Calculations on a substitutional nitrogen impurity at the oxygen site in bixbyite O₃Sc₂ (charge +4, C1 symmetry, local vibrational mode: the 2nd highest of 2, an asymmetric O-N-O stretch) with DFT (r2SCAN) yield a proportion of the vibrational mode's kinetic energy localised on the nitrogen of the defect of 0.59, a normalized kinetic energy distribution (KED) weight in the mode for a neighboring O atom 1.37 Å away from the defect's N of 0.23, a normalized kinetic energy distribution (KED) weight in the mode for a neighboring O atom 1.36 Å away from the defect's N of 0.14 and a vibration angle of the defect's N atom from a ⟨110⟩ direction of 7 deg. Calculations on B on the Si site at the tetragonal MoSi₂(110)/Ru(0001) coincidence interface (on the Si site 1.1 Å from the interface, 1 solute atom per 1.24 nm², 7:19 surface cell match, 4.2° rotation, Ru strained by 1.6% and 1.3%) with DFT (r2SCAN) (remark: not checked against measurements; an idealized interface, with no sites tried inside the Ru) yield an impurity segregation energy with respect to a substitutional lattice site in bulk MoSi₂ (negative if bound) of -0.10 eV. With r2SCAN on HSE06 geometries, we obtain for a substitutional chlorine impurity at the oxygen site adjacent to a substitutional lithium impurity at the gallium site in β-Ga₂O₃ (space group C2/m) (charge 0, spin 1/2, on the Ga site with 4 O at a mean 1.84 Å and the O site with 3 Ga at a mean 1.91 Å, about C1 symmetry, nucleus: Cl with 1 Li at 2.27 Å and 2 Ga at 2.33 to 2.35 Å, part of the defect, 3.01 Å from the atom with the most spin) (remark: the isotropic part lacks core polarization; in a test radical the isotropic part was over 25% off the all-electron value) an isotropic hyperfine parameter A_iso of chlorine-35 of 2.26 MHz and a ³⁵Cl dipolar hyperfine constant T (A∥ = a_iso + 2T) of 3.13 MHz. Calculations on the polar Pca2₁ phase of HfO₂ with 12.5 cat.% Gd and compensating vacancies on 3.12% of O sites (film constrained in plane to the (111) net of the polar phase, biaxially strained by -2%, own lowest-energy orientation, alloy modeled by one Hf₂₈Gd₄O₆₂ SQS) with r2SCAN+rVV10 yield an average QTAIM atomic charge of Gd of 2.20 e, an average QTAIM atomic charge of Hf of 2.72 e and an average QTAIM atomic charge of O of -1.37 e.